DFT results

Within PBEsol, Hf2Zr3O10 (I4/mmm) (+1.2% biaxial strain in the (001) plane) is found to have an average volume per atom of 11 Å^3/atom. Within PBEsol, orthorhombic KAlHf<sub>2</sub>O<sub>6</sub> (#38) is found to have a ρ<sub>calc</sub> of 4.857 g/cc, a mean nearest-neighbour distance of 1.958 Å, a lattice parameter along the a axis of 7.206 Å, a b-axis lattice constant of 5.669 Å, a unit cell dimension c of 8.687 Å and a ⟨d<sub>NN</sub>⟩ (Hf site, 4-fold coordination) of 1.960 Å. Within PBE, TiTaRuCo (P4mm) is found to have a c-axis Drude plasma frequency of 3.921 eV, an orientation-averaged ρλ product of 12.60 10⁻¹⁶ Ω m², a resistivity–mean free path product in the basal plane of 12.31 10⁻¹⁶ Ω m² and a product of resistivity and electron mean free path along the c direction of 13.21 10⁻¹⁶ Ω m². A 2D form of Sb<sub>2</sub>OS<sub>2</sub> (in-plane uniaxial ε = +4.8%, ⊥ shortest lattice translation) was studied in LDA, where its ionization potential (IP) equals 5.6 eV. Sn2Si4C5Ge (Pm) (+2.4% uniaxial strain along [100]) was studied in r2SCAN, where its maximum first-shell Sn–neighbour separation r<sub>max</sub> equals 2.421 Å and its average lateral strain equals -0.629 %. orthorhombic CrCS (#31) (+0.8% (001) biaxial strain) was studied in LDA, where its average volume per atom equals 11 Å^3/atom. In experiments on unstrained NiSi (B31 (MnP type), Pnma), the density is 5.86 g/cm³. Within PBE, B20 NiSi (#198) (-1% uniaxial deformation along [001]) is found to have a ρ<sub>calc</sub> of 6.259 g/cc, a mean nearest-neighbour distance of 2.364 Å, a min. Si–1NN distance of 2.364 Å, a maximum first-shell Si–neighbour separation r<sub>max</sub> of 2.455 Å and an average lateral strain of 0.433 %. orthorhombic HfTa<sub>2</sub>NbC<sub>4</sub> (#25) was studied in r2SCAN, where its average volume per atom equals 11 Å^3/atom. Within PBEsol, monoclinic Au<sub>2</sub>CuSn<sub>3</sub> (#12) (under uniaxial strain of +2% in the [010] direction, other dimensions fixed) is found to have a near-Fermi-level density of states (DOS, window half-width ≈ 0.4 eV) of 0.361 states/eV per atom and a uniaxial stress σ (positive in tension) of 2.163 GPa. Within PBEsol, Sr2TiSnO6 (P4/mmm) (at 7.5 GPa) (remark: doubtful) is found to have a reciprocal of the direction-averaged inverse hole effective mass of 1.051 m0. Within r2SCAN+rVV10, MgSc2O4 (I4/mmm) is found to have a theoretical bandgap energy of 2.9 eV. rhombohedral Sc<sub>3</sub>AlO<sub>6</sub> (#146) (cell parameters taken from AlIn<sub>3</sub>O<sub>6</sub>) was studied in PBE, where its theoretical minimum direct band gap equals 4.152 eV. cubic K<sub>3</sub>TeF (#221) (-2.4% (001) biaxial strain) was studied in PBE+D3 (remark: doubtful), where its average volume per atom equals 28 Å^3/atom. As measured, Li3N (P6/mmm) has a refractive index of 2.12 (at 589 nm, only one index listed). α-Li<sub>3</sub>N was studied in LDA, where its min. optical phonon freq. at Γ (imag. as negative) equals -75.06 cm-1, its ⟨ε<sub>∞</sub>⟩ equals 5.774 and its direction-averaged n(0) equals 2.403. Within MACE-MPA-0 (machine-learned potential), monoclinic Mg<sub>6</sub>O<sub>5</sub>S (#10) (remark: without LO-TO splitting) is found to have a highest optical phonon frequency at Γ of 559 cm-1. Ga5As4Sb (I-4m2) was studied in GFN1-xTB (tight binding), where its min. optical phonon freq. at Γ (imag. as negative) equals 32.46 cm-1. Within PBEsol+D3(BJ), monoclinic ordered Ge<sub>0.5</sub>Si<sub>0.5</sub>O<sub>2</sub> (#5) is found to have a theoretical bandgap energy of 4.5 eV. Within PBEsol, CsW2P2 (I4/mmm) is found to have an average volume per atom of 22 Å^3/atom. monoclinic TiWGe<sub>2</sub>Si<sub>2</sub> (#5) was studied in SevenNet-l3i5 (machine-learned potential), where its bulk modulus B<sub>0</sub> equals 170 GPa. orthorhombic Hf<sub>3</sub>N<sub>2</sub>O<sub>3</sub> (#63) (4 GPa) was studied in PBE, where its theoretical bandgap energy equals 3.3 eV. SnGe3S4 (Pm) was studied in LAK, where its electron band mass equals 0.27 m0. Within PET-OMAD-S (machine-learned potential), ScMgGe (P63/mmc) is found to have a min. optical phonon freq. at Γ (imag. as negative) of 81.39 cm-1. tetragonal Pb<sub>3</sub>SnTi<sub>2</sub>O<sub>9</sub> (#99) was studied in PBEsol, where its average volume per atom equals 13 Å^3/atom. Within TPSS, tetragonal ordered Hf<sub>0.5</sub>Zr<sub>0.5</sub>Sn<sub>0.5</sub>Ge<sub>0.5</sub>O<sub>4</sub> (#82) is found to have a theoretical bandgap energy of 3.6 eV.